crystal & case & functional & volume per cation at the transition state [Å³] & lattice parameter ratio c/a of the transition-state structure & calculated band gap (at the transition state) [eV] \\
\hline
wurtzite ZnO with 4.17% of the anions replaced by S & stress-free Zn₄₈O₄₆S₂ supercell, coherent polarization reversal via the layered hexagonal structure & r2SCAN+rVV10 & 23.00 & 1.320 & 1.25 \\